Compound  Symmetry  System  Theory  Strain energy per atom [meV atom⁻¹]  Direction-averaged in-plane stress σip (positive for tension) [GPa]
monoclinic BaSr2CaTe4  #10  -0.5% biaxial strain in the (100) plane  PET-OMAD-S+D3(BJ) (machine-learned potential)  0.304  -0.283